First-principles data

Crystal & Symmetry & System & Theory & Volume per atom [Å³/atom] \\
\hline
Y$_{2}$MoN$_{3}$ & No. 71 & - & r²SCAN & 13.6 \\
Y$_{2}$CuO$_{2}$BrCl$_{2}$ & No. 6 & non-spin-polarized & r2SCAN+rVV10 & 19.9 \\